DFT results

NdYAl2O6 (space group P21/m) by r2SCAN meta-GGA → enthalpy of formation -3.6 eV per atom
Hf5 Sb4 (space group P6$_{3}$/mcm, #193) by r2SCAN meta-GGA → enthalpy of formation -0.5 eV per atom
Cs1 Cu1 S3 Sn1 (space group P4/mcc, #124), Ni atom occupying a Cu lattice site by the study of a defect (r2SCAN, against HSE06's band edges) → ΔE$_{f}$ of the defect at midgap under optimal growth conditions for its formation 0.77 eV
Al1 F7 Ga2 (space group Cmcm, #63) by r2SCAN+rVV10 → enthalpy of formation -2.9 eV per atom
Hf1 Te2 (space group Fd$\bar{3}$m, #227) by r2SCAN+rVV10 → compression modulus 36 GPa
Ag1 In1 Li1 S4 Tl1 (space group I$\bar{4}$, #82) by r2SCAN+rVV10 → modulus of rigidity (G) 14 GPa, tensile modulus 39 GPa
Rh11 Ti1 (space group P$\bar{3}$m1, #164) by r2SCAN meta-GGA → enthalpy of formation -0.2 eV per atom
As7 Be8 Eu1 Na7 O32 Si1 (space group P1, #1) by r2SCAN meta-GGA (remark: the magnetic order is undecided) → net magnetization 0.1 Bohr magnetons per atom
(010) B1 C16 Si15 surface (space group Cm, #8) by r2SCAN meta-GGA → E$_{vac}$ − E$_{VBM}$ 5.5 eV
NiGeTeO6 (space group P42nm) by HSE06 hybrid DFT → theoretical energy gap 2.9 eV
CaPd5 (space group P6/mmm) by r2SCAN meta-GGA → compression modulus 129 GPa
K4SnS4 (space group P-421c) by r2SCAN+rVV10 → theoretical density 2.46 g/cm3, E$_{compound}$ − E$_{competing}$ phases 20 meV/atom, cohesive energy (E$_{coh}$) 3.39 eV per atom